DFT results

substitutional Co on the Al site at the Σ5 (310)[001] symmetric tilt grain boundary in L1₂-ordered Al$_{3}$Sc, solute at its minimum-energy site, area per solute 1.06 nm² by r²SCAN -> distance from the Co solute to the nearest Al atom 2.38 Å, distance from the Co solute to the nearest Sc atom 3.23 Å, atomic magnetic moment of the Co solute, Hirshfeld partitioning 0.00 Bohr magnetons, volume of the Voronoi polyhedron around the Co solute 14.6 Å^3
Co substituting for Cu at the coincidence interface of Al-terminated θ-CuAl2(001) with Ti(0001), energetically preferred site, coverage of one solute per 1.08 nm², surface cells matched 3:15, misorientation 15°, Ti in-plane strains 0.1% and -3.6% by r²SCAN (remark: an idealized interface, with no sites tried inside the Ti; the partner has distorted; the host has moments that may be an artifact; the interface was relaxed in a higher electronic state) -> distance from the Co solute to the nearest Al atom 2.34 Å, distance from the Co solute to the nearest Cu atom 2.51 Å, distance from the Co solute to the nearest Ti atom 3.02 Å, net Bader charge of the Co solute -3.83 e, atomic magnetic moment of the Co solute, Hirshfeld partitioning 0.01 Bohr magnetons, volume of the Voronoi polyhedron around the Co solute 11.9 Å^3